formula, space group, system, method, remark, defect formation energy [eV]
orthorhombic Cu2ZnGeS4, -, "neutral vacant Cu site (VCu), Cu-rich", r²SCAN, -, 0.5
monoclinic ZnC4O4·2H2O, C2/c, "neutral vacant Zn site (VZn), Zn-rich", r²SCAN, -, 7.1
BaY2O4, Pnma, "neutral O vacancy, site 4c at 0.38 0.25 0.52, O-rich", r²SCAN, -, 7.0
orthorhombic CuAsSe, Pbcn, "neutral vacant As site (VAs), site 8d at 0.02 0.35 0.85, As-rich", r²SCAN, ends as Cu on As's site beside a vacancy of Cu, 0.0